Computed values

compound; space group; system; experimental value; functional; remark; result
lanthanum hexaboride; Pm-3m, cubic; using the CaB6 cell parameters; -; DFT (PBE); -; lowest zone-center optical phonon frequency (negative if imaginary) 182.8 cm-1
VSi2C2Sn; P3m1, trigonal; -; -; PET-OMat-S (machine-learned potential); -; lowest zone-center optical phonon frequency (negative if imaginary) 51.13 cm-1
TiAsCl; P3m1; -1% biaxial strain in the (0001) plane; -; DFT (LDA); -; lowest zone-center optical phonon frequency (negative if imaginary) 155.6 cm-1
ThGeTe; I4/mmm; -; -; DFT (PBEsol); -; lowest zone-center optical phonon frequency (negative if imaginary) -79.59 cm-1
α-calcium fluoride; -; -1% isotropic strain within the (001) plane; "CaF2 (Fm-3m): size of the birefringence 0.0025 (evaporated film, from columnar microstructure, optic axis normal to film); unstrained CaF2 (Fm-3m): electronic permittivity 2.05; unstrained CaF2 (fluorspar, Fm-3m): refractive index 1.434 (at 589 nm)"; DFT (PBE); -; "lowest zone-center optical phonon frequency (negative if imaginary) 243.0 cm-1; direction-averaged optical dielectric constant 2.263; long-wavelength refractive index n∞ averaged over polarisation directions 1.504; extraordinary minus ordinary refractive index 0.003"
tetragonal lead titanate; -; 2.5 GPa; PbTiO3 (P4mm) at ambient pressure: electronic permittivity 6.25, refractive index 2.668 (ceramic, at 633 nm); DFT (PBEsol); -; "lowest zone-center optical phonon frequency (negative if imaginary) 74.31 cm-1; direction-averaged optical dielectric constant 7.594; long-wavelength refractive index n∞ averaged over polarisation directions 2.756"
TiSi4C5; R3m, rhombohedral; -; -; PET-MAD-S 1.6+D3(BJ) (machine-learned potential); -; lowest zone-center optical phonon frequency (negative if imaginary) 121.2 cm-1
Zn2InAl3O8; Cm, monoclinic; -; -; MACE-MPA-0 (machine-learned potential); -; lowest zone-center optical phonon frequency (negative if imaginary) 96.93 cm-1
HfMoSi2; Pmm2, orthorhombic; -; -; DFT (PBEsol); -; lowest zone-center optical phonon frequency (negative if imaginary) 145.5 cm-1
smithsonite (zinc carbonate); -; -1.2% axial strain in the [0001] direction; -; PET-MAD-S 1.6 (machine-learned potential); -; lowest zone-center optical phonon frequency (negative if imaginary) 144.1 cm-1
AgGaSi; F-43m, cubic; -; -; PET-OMat-S (machine-learned potential); -; lowest zone-center optical phonon frequency (negative if imaginary) 102.8 cm-1
strontium aluminum niobate; P4/mmm, tetragonal; -; -; MACE-MPA-0 (machine-learned potential); -; lowest zone-center optical phonon frequency (negative if imaginary) 55.95 cm-1
trigonal tellurium; P3121, trigonal; -2% isotropic strain within the (0001) plane; -; PBE+D3(BJ); -; lowest zone-center optical phonon frequency (negative if imaginary) 78.76 cm-1
HfSSe; C2/m, monoclinic; applied [010]–[100] shear of +2.4%; -; PET-OMat-S+D3(BJ) (machine-learned potential); -; lowest zone-center optical phonon frequency (negative if imaginary) 54.55 cm-1
NaAlO2; R-3m; -; -; DFT (PBE); -; "lowest zone-center optical phonon frequency (negative if imaginary) -161.2 cm-1; direction-averaged optical dielectric constant 3.524"
CsAuSe; Cmcm, orthorhombic; +2.25% isotropic strain within the (001) plane; -; DFT (r2SCAN); -; lowest zone-center optical phonon frequency (negative if imaginary) 10.88 cm-1
MoAg; Cmmm; -1.2% uniaxial strain along [100]; -; DFT (PBEsol); -; lowest zone-center optical phonon frequency (negative if imaginary) 76.78 cm-1
InSc3Al2N6; P3m1, trigonal; -; -; PET-OMAD-S (machine-learned potential); -; lowest zone-center optical phonon frequency (negative if imaginary) 49.14 cm-1
Na3As-type sodium antimonide; -; +1.5% biaxial strain parallel to (0001), zero out-of-plane strain; -; PET-OMAD-S (machine-learned potential); -; lowest zone-center optical phonon frequency (negative if imaginary) 43.73 cm-1
Ni7Ge2Si2; P3m1, trigonal; -; -; SevenNet-l3i5 (machine-learned potential); -; lowest zone-center optical phonon frequency (negative if imaginary) 46.99 cm-1
Si2CO2; I-4m2, tetragonal; -; -; MACE-MPA-0+D3(BJ) (machine-learned potential); doubtful: it relaxed to a cell whose proportions differ from the given one's by over 8%; lowest zone-center optical phonon frequency (negative if imaginary) 228.0 cm-1
wurtzite cadmium telluride; P63mc, hexagonal; -; -; WC; -; lowest zone-center optical phonon frequency (negative if imaginary) 22.30 cm-1
GaB4N3P2; R3m; -; -; PET-OMAD-S (machine-learned potential); -; lowest zone-center optical phonon frequency (negative if imaginary) 114.7 cm-1
MgZnO2; P3m1, trigonal; -; -; DFT (PBEsol); -; "lowest zone-center optical phonon frequency (negative if imaginary) 130.8 cm-1; direction-averaged optical dielectric constant 3.809; long-wavelength refractive index n∞ averaged over polarisation directions 1.952"